Computed values

| crystal | symmetry | case | method | remark | result |
|---|---|---|---|---|---|
| an extra Sn atom in amorphous La2O3 | - | charge +2, mean over cells' lowest sites | r²SCAN | this method missed its lab check; a learned potential made the glass | separation of the tin atom from its closest neighbor 2.04 Å |
| C | Fd-3m | Sn on C's site at the Lomer edge dislocation, Burgers vector 1/2⟨110⟩, line along ⟨110⟩, glide plane (001), core structure: 5/7 ring, one defect per 10.1 Å of line | r²SCAN | the crystal between the cell's cores is strongly sheared | dNN(Sn) at the dislocation core, q = 0 1.99 Å; Löwdin charge on Sn at the dislocation core in charge state 0 1.22 e; distance from the dislocation core center to the most stable site, q = 0 1.3 Å; excess Voronoi volume of its most stable site in the clean dislocation core, for charge state 0 29.4 % |
| GaN | P63mc | Sn on Ga's site at the threading edge (a-type) dislocation, Burgers vector 1/3⟨11-20⟩, line along [0001], glide plane (1-100), core structure: 8 ring, one defect per 10.4 Å of line | r²SCAN | - | nearest-neighbor distance of Sn in bulk, q = +1 2.04 Å; Löwdin partial charge of Sn in the bulk for the +1 charge state 1.46 e |